Calculated properties

- CaRbSb (1 0 0) (P4/nmm), 13.3 Å film: PBEsol electron affinity 2.48 eV